{"compound": "antifluorite potassium hexachloroplatinate", "method": "GGA-PBEsol", "cell parameter a [Å]": 9.711, "experiment": "a = 9.691 Å (K2PtCl6 type, X-ray diffraction)"}